{"formula": "TmNbO4", "sg": "C2/c", "xc": "r2SCAN", "V/N [A^3/atom]": 11.8}